First-principles data

- adlayer of PtCp on Si-terminated PtSi(011) (axes b < a < c), in-plane cell area 1.58 nm²: optB88-vdW//rev-vdW-DF2 (remark: not checked against measurements; the surface itself rearranges) ΔE_f per adsorbate at 3.8 nm^-2 vs. Pt(s), CH4(g), H2(g), mean 5.17 eV, ΔE_f per adsorbate at 4.4 nm^-2 vs. Pt(s), CH4(g), H2(g), mean 5.33 eV
- atomic boron overlayer on the cobalt (0001) surface, in-plane cell area 0.85 nm²: RPBE//rev-vdW-DF2 (remark: not checked against measurements; lies above a mixture of thinner and denser layers in rev-vdW-DF2) adlayer formation energy per adsorbate at 4.7/nm², with gaseous BH3 and H2 as reference states -0.58 eV, adlayer formation energy per adsorbate at 7.1/nm², with gaseous BH3 and H2 as reference states -0.75 eV
- an adlayer of atomic O on Si-terminated Mo3Si(110), 1.35 nm² cell: rev-vdW-DF2 (remark: not checked against measurements; lies above a mixture of thinner and denser layers in rev-vdW-DF2) mean reaction energy per adsorbate for forming the adlayer from O2(g), at 3.0 nm⁻² -3.21 eV, mean reaction energy per adsorbate for forming the adlayer from O2(g), at 5.9 nm⁻² -3.24 eV, mean reaction energy per adsorbate for forming the adlayer from O2(g), at 8.9 nm⁻² -3.23 eV
- adlayer of iPr-amd on Ni-terminated δ-Ni2Si(100) (axes b < a < c), 1.57 nm² cell, iPr-amd: N,N'-diisopropylacetamidinate: rev-vdW-DF2 (remark: not checked against measurements) average formation energy per adsorbate at a coverage of 0.6 nm⁻², relative to gas-phase CH4, NH3 and H2 4.97 eV, average formation energy per adsorbate at a coverage of 1.3 nm⁻², relative to gas-phase CH4, NH3 and H2 5.03 eV, average formation energy per adsorbate at a coverage of 1.9 nm⁻², relative to gas-phase CH4, NH3 and H2 5.36 eV
- (112) facet of tetragonal MoSi2, Si-terminated, with adsorbed SiCl, in-plane cell area 1.24 nm²: rev-vdW-DF2 (remark: not checked against measurements; the surface itself rearranges) average formation energy per adsorbate at a coverage of 3.2 nm⁻², relative to gas-phase SiH4, HCl and H2 -1.35 eV, average formation energy per adsorbate at a coverage of 8.1 nm⁻², relative to gas-phase SiH4, HCl and H2 -1.19 eV
- SiH adlayer on Si-terminated TaSi2(10-12), in-plane cell area 1.53 nm²: RPBE//rev-vdW-DF2 (remark: not checked against measurements; the surface itself rearranges) adlayer formation energy per adsorbate at 7.9/nm², with gaseous SiH4 and H2 as reference states -0.20 eV, adlayer formation energy per adsorbate at 11.8/nm², with gaseous SiH4 and H2 as reference states 0.04 eV
- an adlayer of N(CH3)2 on Si-terminated IrSi(011) (axes b < a < c), 1.57 nm² cell: RPBE//rev-vdW-DF2 (remark: not checked against measurements) average formation energy per adsorbate at a coverage of 0.6 nm⁻², relative to gas-phase CH4, NH3 and H2 1.71 eV, average formation energy per adsorbate at a coverage of 1.3 nm⁻², relative to gas-phase CH4, NH3 and H2 1.77 eV, average formation energy per adsorbate at a coverage of 1.9 nm⁻², relative to gas-phase CH4, NH3 and H2 1.76 eV, average formation energy per adsorbate at a coverage of 2.5 nm⁻², relative to gas-phase CH4, NH3 and H2 1.79 eV, average formation energy per adsorbate at a coverage of 3.2 nm⁻², relative to gas-phase CH4, NH3 and H2 1.81 eV, average formation energy per adsorbate at a coverage of 3.8 nm⁻², relative to gas-phase CH4, NH3 and H2 1.90 eV
- an adlayer of CHC on Co/Si-terminated CoSi2(110), 1.21 nm² cell: RPBE//rev-vdW-DF2 (remark: not checked against measurements; the surface itself rearranges; at best metastable in rev-vdW-DF2) adlayer formation energy per adsorbate at 9.9/nm², with gaseous CH4 and H2 as reference states 4.42 eV
- CHC adlayer on Si-terminated NbSi2(10-12), in-plane cell area 1.53 nm²: r2SCAN+rVV10//rev-vdW-DF2 (remark: not checked against measurements) adlayer formation energy per adsorbate at 0.7/nm², with gaseous CH4 and H2 as reference states 2.38 eV, adlayer formation energy per adsorbate at 2.6/nm², with gaseous CH4 and H2 as reference states 2.55 eV, adlayer formation energy per adsorbate at 3.3/nm², with gaseous CH4 and H2 as reference states 2.64 eV, adlayer formation energy per adsorbate at 3.9/nm², with gaseous CH4 and H2 as reference states 2.73 eV
- CH3C adsorbate layer on the mixed Si–Ti termination of C54 TiSi2(131) (axis convention a < b < c), in-plane cell area 1.11 nm²: optB88-vdW//rev-vdW-DF2 (remark: not checked against measurements) adlayer formation energy per adsorbate at 8.1/nm², with gaseous CH4 and H2 as reference states 1.61 eV, adlayer formation energy per adsorbate at 9.0/nm², with gaseous CH4 and H2 as reference states 1.81 eV, adlayer formation energy per adsorbate at 10.0/nm², with gaseous CH4 and H2 as reference states 1.99 eV
- H adlayer on MnP-structured RhSi(011), Si-terminated, indexed in the b < a < c axis setting, in-plane cell area 1.58 nm²: r2SCAN+rVV10//rev-vdW-DF2 (remark: not checked against measurements) mean reaction energy per adsorbate for forming the adlayer from H2(g), at 0.6 nm⁻² -0.37 eV, mean reaction energy per adsorbate for forming the adlayer from H2(g), at 7.6 nm⁻² -0.40 eV, mean reaction energy per adsorbate for forming the adlayer from H2(g), at 10.1 nm⁻² -0.41 eV, mean reaction energy per adsorbate for forming the adlayer from H2(g), at 12.6 nm⁻² -0.31 eV, mean reaction energy per adsorbate for forming the adlayer from H2(g), at 15.2 nm⁻² -0.24 eV, mean reaction energy per adsorbate for forming the adlayer from H2(g), at 17.7 nm⁻² -0.21 eV
- N,N'-dimethylacetamidinate (Me-amd) adlayer on Al/Sc-terminated Al3Sc(111), 2.03 nm² cell, Me-amd: N,N'-dimethylacetamidinate: optB88-vdW//rev-vdW-DF2 (remark: not checked against measurements; a forced packing, past saturation) average formation energy per adsorbate at a coverage of 4.4 nm⁻², relative to gas-phase CH4, NH3 and H2 3.70 eV
- OH(ads) on NiSi(111), mixed Ni–Si termination, in-plane cell area 1.16 nm²: r2SCAN+rVV10//rev-vdW-DF2 (remark: not checked against measurements; the surface itself rearranges; may be far too high, as forms that rebuild the surface were set aside) adlayer formation energy per adsorbate at 13.8/nm², with gaseous H2O and H2 as reference states -1.03 eV, adlayer formation energy per adsorbate at 14.7/nm², with gaseous H2O and H2 as reference states -1.00 eV
- iridium (211) surface with adsorbed NH, in-plane cell area 1.09 nm²: RPBE//rev-vdW-DF2 adlayer formation energy per adsorbate at 14.6/nm², with gaseous NH3 and H2 as reference states 1.22 eV, adlayer formation energy per adsorbate at 16.4/nm², with gaseous NH3 and H2 as reference states 1.35 eV
- oxygen adatom layer on (010)-oriented ScSi with Sc/Si surface termination (axes chosen so that c < a < b), in-plane cell area 1.16 nm²: optB88-vdW//rev-vdW-DF2 (remark: not checked against measurements; the surface itself rearranges; the program warned about an electronic state) mean reaction energy per adsorbate for forming the adlayer from O2(g), at 14.6 nm⁻² -4.41 eV
- an adlayer of acac on Al-terminated RuAl(100), 1.07 nm² cell, acac: acetylacetonate: optB88-vdW//rev-vdW-DF2 (remark: not checked against measurements) average formation energy per adsorbate at a coverage of 0.9 nm⁻², relative to gas-phase CH4, H2O and H2 2.52 eV, average formation energy per adsorbate at a coverage of 2.8 nm⁻², relative to gas-phase CH4, H2O and H2 2.36 eV, average formation energy per adsorbate at a coverage of 3.7 nm⁻², relative to gas-phase CH4, H2O and H2 2.84 eV
- an adlayer of acac on Mo(110), 1.12 nm² cell, acac: acetylacetonate: rev-vdW-DF2 (remark: not checked against measurements) average formation energy per adsorbate at a coverage of 0.9 nm⁻², relative to gas-phase CH4, H2O and H2 2.21 eV, average formation energy per adsorbate at a coverage of 1.8 nm⁻², relative to gas-phase CH4, H2O and H2 2.08 eV, average formation energy per adsorbate at a coverage of 2.7 nm⁻², relative to gas-phase CH4, H2O and H2 2.43 eV, average formation energy per adsorbate at a coverage of 3.6 nm⁻², relative to gas-phase CH4, H2O and H2 2.88 eV
- an adlayer of (CH3)3CN on Al-terminated Al3Ta(110), 1.4 nm² cell: rev-vdW-DF2 (remark: not checked against measurements; the surface itself rearranges; may be far too high, as forms that rebuild the surface were set aside) average formation energy per adsorbate at a coverage of 5.0 nm⁻², relative to gas-phase CH4, NH3 and H2 3.20 eV
- ruthenium (0001) surface with adsorbed SiH3, in-plane cell area 1.02 nm²: optB88-vdW//rev-vdW-DF2 adlayer formation energy per adsorbate at 1.0/nm², with gaseous SiH4 and H2 as reference states -2.37 eV, adlayer formation energy per adsorbate at 5.9/nm², with gaseous SiH4 and H2 as reference states -2.09 eV, adlayer formation energy per adsorbate at 6.9/nm², with gaseous SiH4 and H2 as reference states -1.85 eV
- an adlayer of atomic Cl on Al/Ni-terminated NiAl(110), 0.94 nm² cell: r2SCAN+rVV10//rev-vdW-DF2 (remark: not checked against measurements; lies above a mixture of thinner and denser layers in rev-vdW-DF2) mean reaction energy per adsorbate for forming the adlayer from Cl2(g), at 3.2 nm⁻² -2.17 eV, mean reaction energy per adsorbate for forming the adlayer from Cl2(g), at 4.3 nm⁻² -2.18 eV, mean reaction energy per adsorbate for forming the adlayer from Cl2(g), at 5.3 nm⁻² -2.20 eV, mean reaction energy per adsorbate for forming the adlayer from Cl2(g), at 7.5 nm⁻² -2.22 eV
- atomic carbon adsorbed as a layer on Si-terminated Mo5Si3(110), in-plane cell area 1.01 nm²: optB88-vdW//rev-vdW-DF2 (remark: not checked against measurements; the surface itself rearranges; lies above a mixture of thinner and denser layers in rev-vdW-DF2) adlayer formation energy per adsorbate at 6.0/nm², with gaseous CH4 and H2 as reference states 2.28 eV
- layer of atomically adsorbed iodine on the Si termination of ZrSi2(021) (axis convention c < a < b), in-plane cell area 0.92 nm²: r2SCAN+rVV10//rev-vdW-DF2 (remark: not checked against measurements) mean reaction energy per adsorbate for forming the adlayer from I2(g), at 1.1 nm⁻² -2.06 eV, mean reaction energy per adsorbate for forming the adlayer from I2(g), at 2.2 nm⁻² -2.02 eV, mean reaction energy per adsorbate for forming the adlayer from I2(g), at 3.3 nm⁻² -1.90 eV, mean reaction energy per adsorbate for forming the adlayer from I2(g), at 4.4 nm⁻² -1.77 eV, mean reaction energy per adsorbate for forming the adlayer from I2(g), at 5.5 nm⁻² -1.69 eV, mean reaction energy per adsorbate for forming the adlayer from I2(g), at 6.6 nm⁻² -1.59 eV
- C5H4CH3(ads) layer on the Rh(111) slab, in-plane cell area 1.57 nm²: RPBE//rev-vdW-DF2 (remark: not checked against measurements; a forced packing, past saturation) adlayer formation energy per adsorbate at 4.5/nm², with gaseous CH4 and H2 as reference states 8.13 eV
- atomic carbon overlayer on the nickel (111) surface, in-plane cell area 0.85 nm²: rev-vdW-DF2 (remark: not checked against measurements) adlayer formation energy per adsorbate at 1.2/nm², with gaseous CH4 and H2 as reference states 1.47 eV, adlayer formation energy per adsorbate at 4.7/nm², with gaseous CH4 and H2 as reference states 1.48 eV
- overlayer of Ta atoms on ε-TaN(10-11) (N termination), in-plane cell area 1.12 nm²: RPBE//rev-vdW-DF2 (remark: not checked against measurements; at best metastable in rev-vdW-DF2) mean formation energy per adsorbate at 15.2 per nm², against Ta(s) 0.63 eV, mean formation energy per adsorbate at 16.1 per nm², against Ta(s) 0.89 eV
- an adlayer of NH2 on Si-terminated HfSi(210) (axes b < c < a), 1.07 nm² cell: optB88-vdW//rev-vdW-DF2 (remark: not checked against measurements; the surface itself rearranges) adlayer formation energy per adsorbate at 9.4/nm², with gaseous NH3 and H2 as reference states -0.64 eV
- SiCl overlayer on CsCl-structured RuSi(110) with both Ru and Si exposed, in-plane cell area 0.97 nm²: RPBE//rev-vdW-DF2 (remark: not checked against measurements; the surface itself rearranges) average formation energy per adsorbate at a coverage of 12.3 nm⁻², relative to gas-phase SiH4, HCl and H2 0.25 eV
- (112) facet of tetragonal WSi2, Si-terminated, with adsorbed SiH, in-plane cell area 1.24 nm²: rev-vdW-DF2 (remark: not checked against measurements; at best metastable in rev-vdW-DF2) adlayer formation energy per adsorbate at 14.5/nm², with gaseous SiH4 and H2 as reference states 0.14 eV
- Si adlayer on the Al-terminated θ-CuAl2(001) surface, in-plane cell area 1.46 nm²: RPBE//rev-vdW-DF2 (remark: not checked against measurements) adlayer formation energy per adsorbate at 0.7/nm², with gaseous SiH4 and H2 as reference states -0.34 eV, adlayer formation energy per adsorbate at 2.7/nm², with gaseous SiH4 and H2 as reference states -0.23 eV, adlayer formation energy per adsorbate at 5.5/nm², with gaseous SiH4 and H2 as reference states -0.03 eV, adlayer formation energy per adsorbate at 8.2/nm², with gaseous SiH4 and H2 as reference states 0.10 eV, adlayer formation energy per adsorbate at 13.7/nm², with gaseous SiH4 and H2 as reference states 0.22 eV, adlayer formation energy per adsorbate at 19.2/nm², with gaseous SiH4 and H2 as reference states 0.35 eV